Calculated properties

mBEEF run on ScZrTiNbC4 [#74] (remark: doubtful: it includes the strain energy of another functional's geometry) finished: ΔE_mix vs. Imma ScZr2NbC4 and Imma ScTi2NbC4 = 38.88 meV/atom